Computed values

| Crystal | System | Functional | Remark | Result |
|---|---|---|---|---|
| Ru(CH₃C(O)CHC(CH₂)O)(ads) on Ru(0001) | - | RPBE//rev-vdW-DF2 | the same calculation in rev-vdW-DF2 missed its lab check | formation energy relative to Ru(s), CH₄(g), H₂O(g) and H₂(g) 7.38 eV |
| SiBr adsorbed on Mo(110) precovered with 14.3 Si per nm² | 1.12 nm² cell | optB88-vdW//rev-vdW-DF2 | the same calculation in rev-vdW-DF2 missed its lab check on clean surfaces | formation energy relative to SiH₄(g), HBr(g) and H₂(g) -1.12 eV; change in adsorption energy relative to the clean surface (positive = weaker binding) 1.32 eV |